Crystal & Space group & Functional & Remark & ΔH_mix relative to KLaSSe (R3m) and KLaSTe (R3m) [meV per atom] \\
\hline
La3K3S3TeSe2 & Cm & SCAN0 & doubtful: it includes the strain energy of another functional's geometry & 4.247 \\